First-principles data

Q: What does DFT (PBEsol) give for Pt₇Ta (Fm3̄m, cubic) (cell parameters taken from TaIr₇)?
A: The density of states within about 0.2 eV of the Fermi energy is 0.886 states/eV per atom.

Q: What does DFT (r2SCAN) give for SnIr₂LaSi (I4mm, tetragonal)?
A: The density of states within about 0.2 eV of the Fermi energy is 0.320 states/eV per atom.

Task: estimate the OFR2 result for NiZn2In (P63/mmc).
Answer: density of states within about 0.2 eV of the Fermi energy 0.285 states/eV per atom

Q: What does hybrid DFT (HSE06) give for TaMgO₃ (Cmcm, orthorhombic)?
A: The density of states within about 0.2 eV of the Fermi energy is 0.092 states/eV per atom.

Task: estimate the DFT (r2SCAN) result for W₃HfN₄ (C2/m, monoclinic).
Answer: density of states within about 0.2 eV of the Fermi energy 0.368 states/eV per atom

Q: What does DFT (r2SCAN) give for BiMgF₆ (R3̄m, rhombohedral) (8 GPa)?
A: The density of states within about 0.2 eV of the Fermi energy is 0.311 states/eV per atom.

Task: estimate the PBEsol+SOC result for Ga₄Pd₃CoSr₂ (P4̄m2, tetragonal).
Answer: density of states within about 0.2 eV of the Fermi energy 0.589 states/eV per atom, largest single-site spin moment (m_max) 0.740 Bohr magnetons and largest orbital moment magnitude on any atom 0.057 Bohr magnetons

Q: What does r2SCAN+SOC give for ordered TaW₀.₈Mo₀.₂ (P4/mmm, tetragonal) (+3% uniaxial strain parallel to [110])?
A: The density of states within about 0.2 eV of the Fermi energy is 0.671 states/eV per atom.

Task: estimate the MGGAC result for Ag₃SH₂ (Immm, orthorhombic) (cell parameters taken from Ag₃SF₂).
Answer: density of states within about 0.2 eV of the Fermi energy 0.305 states/eV per atom

Q: What does r2SCAN+SOC give for K2Ag (P6/mmm)?
A: The density of states within about 0.2 eV of the Fermi energy is 0.387 states/eV per atom and the Fermi-surface average of vF is 6.752 10⁵ m/s.

Q: What does WC give for CrMo₆Ta (Cmmm, orthorhombic)?
A: The density of states within about 0.2 eV of the Fermi energy is 0.616 states/eV per atom.

Task: estimate the DFT (r2SCAN) result for Ni₃SnS₄ (P4̄3m, cubic).
Answer: density of states within about 0.2 eV of the Fermi energy 0.871 states/eV per atom, polycrystalline shear modulus in the Voigt-Reuss-Hill approximation 24.70 GPa, E_VRH 64.32 GPa, elastic constant C11 92.96 GPa, elastic constant C12 34.71 GPa and elastic constant C44 22.13 GPa

Q: What does hybrid DFT (HSE06) give for Ti2Te3 (R-3) (-1.5% biaxial strain in the (10-10) plane)?
A: The density of states within about 0.2 eV of the Fermi energy is 0.437 states/eV per atom, the total energy per atom referenced to zero strain is 4.229 meV atom⁻¹ and the mean biaxial stress (tension positive) is -1.877 GPa.

Q: What does DFT (PBEsol) give for In₃BN₃P (Cm, monoclinic)?
A: The density of states within about 0.2 eV of the Fermi energy is 0.127 states/eV per atom.

Q: What does MS0 give for ZnNiCoZr (F222, orthorhombic) ((110)-plane biaxial strain: -1.5%)?
A: The density of states within about 0.2 eV of the Fermi energy is 0.564 states/eV per atom and the Fermi-surface average of vF is 3.545 10⁵ m/s.

Task: estimate the DFT (r2SCAN) result for Sc₂PSe (Pmmn, orthorhombic) ((001)-plane biaxial strain: -0.75%).
Answer: density of states within about 0.2 eV of the Fermi energy 0.322 states/eV per atom, total energy per atom referenced to zero strain 1.376 meV atom⁻¹ and mean biaxial stress (tension positive) -1.543 GPa

Task: estimate the MS0 result for PtCo (P3̄m1, trigonal) ((0001) plane strained biaxially by +1%, remaining dimensions unchanged).
Answer: density of states within about 0.2 eV of the Fermi energy 0.605 states/eV per atom, Fermi-surface average of vF 5.506 10⁵ m/s, spin polarisation in the vicinity of the Fermi level -38.90 % and largest single-site spin moment (m_max) 2.100 Bohr magnetons
Experiment gives unstrained PtCo (CuAuI type, P4/mmm) an ordered moment of 1.6 μB (for Co, atomically ordered).

Q: What does MGGAC give for Sr2Ni6Sn (C2/m) (+1% uniaxial strain along [100])?
A: The density of states within about 0.2 eV of the Fermi energy is 0.813 states/eV per atom.

Q: What does DFT (LDA) give for ordered Sn₀.₅Ge₀.₅ (P6₃mc, hexagonal)?
A: The density of states within about 0.2 eV of the Fermi energy is 0.028 states/eV per atom, the polycrystalline shear modulus in the Voigt-Reuss-Hill approximation is 37.32 GPa, the E_VRH is 91.70 GPa, the structural energy difference relative to the P21 form is -73.89 meV atom⁻¹, the Hill-averaged Poisson ratio is 0.228 and the estimated Vickers hardness (empirical correlation) is 5.636 GPa.

Q: What does MS-PBEl give for Ti5In (Cmmm)?
A: The density of states within about 0.2 eV of the Fermi energy is 1.314 states/eV per atom.

Task: estimate the DFT (r2SCAN) result for NiAl4 (I4/m).
Answer: density of states within about 0.2 eV of the Fermi energy 0.400 states/eV per atom

Task: estimate the DFT (LDA) result for Nb2MoTe6 (C2/m) (remark: doubtful).
Answer: density of states within about 0.2 eV of the Fermi energy 0.351 states/eV per atom

Q: What does DFT (PBEsol) give for RuCuAl (Imma) (+0.5% uniaxial strain along [001])?
A: The density of states within about 0.2 eV of the Fermi energy is 0.837 states/eV per atom, the spin polarisation in the vicinity of the Fermi level is -16.46 %, the largest single-site spin moment (m_max) is 0.459 Bohr magnetons, the total energy per atom referenced to zero strain is 0.219 meV atom⁻¹ and the uniaxial stress (tension positive) is 1.257 GPa.

Q: What does hybrid DFT (HSE06) give for Co₃FeGe (Cmcm, orthorhombic)?
A: The density of states within about 0.2 eV of the Fermi energy is 0.143 states/eV per atom, the spin polarisation in the vicinity of the Fermi level is 54.79 % and the largest single-site spin moment (m_max) is 3.256 Bohr magnetons.

Task: estimate the DFT (PBEsol) result for Sr2RuAlO6 (Fm-3m) (-1% biaxial strain in the (001) plane) (remark: not the ground state).
Answer: density of states within about 0.2 eV of the Fermi energy 0.325 states/eV per atom, spin polarisation in the vicinity of the Fermi level 9.66 %, largest single-site spin moment (m_max) 1.155 Bohr magnetons, total energy per atom referenced to zero strain 2.628 meV atom⁻¹ and mean biaxial stress (tension positive) -3.538 GPa

Q: What does DFT (r2SCAN) give for cubic perovskite BaNiO3 (Pm-3m) (on the lattice of SrNiO3) (remark: doubtful)?
A: The density of states within about 0.2 eV of the Fermi energy is 0.809 states/eV per atom and the spin polarisation in the vicinity of the Fermi level is -66.81 %.

Q: What does DFT (r2SCAN) give for InRhTa₄ (I422, tetragonal)?
A: The density of states within about 0.2 eV of the Fermi energy is 0.905 states/eV per atom.

Q: What does DFT (PBEsol) give for AlAuZnTe₄ (I4̄, tetragonal)?
A: The density of states within about 0.2 eV of the Fermi energy is 0.726 states/eV per atom.

Task: estimate the DFT (r2SCAN) result for Al₇Ti (Fm3̄m, cubic).
Answer: density of states within about 0.2 eV of the Fermi energy 0.605 states/eV per atom, elastic constant C11 144.3 GPa and elastic constant C12 80.49 GPa

Q: What does hybrid DFT (HSE06) give for VHf₃C₃N (Cm, monoclinic) (cell parameters taken from Ti₃VC₃N)?
A: The density of states within about 0.2 eV of the Fermi energy is 0.144 states/eV per atom.

Task: estimate the DFT (PBEsol) result for Al₄NiRh₂ (R3̄m, rhombohedral).
Answer: density of states within about 0.2 eV of the Fermi energy 0.295 states/eV per atom

Q: What does DFT (r2SCAN) give for AgCd (Pm-3m) (+1.5% biaxial strain in the (001) plane)?
A: The density of states within about 0.2 eV of the Fermi energy is 0.248 states/eV per atom, the Fermi-surface average of vF is 15.70 10⁵ m/s and the mean biaxial stress (tension positive) is 0.117 GPa.